First-principles data

| crystal | symmetry | functional | calculated least direct gap [eV] |
|---|---|---|---|
| orthorhombic LaTaO4 | - | hybrid DFT (HSE06) | 5.01 |
| rhombohedral NaTaN2 (sodium tantalum nitride) | R-3m, no. 166 | hybrid DFT (HSE06) | 2.93 |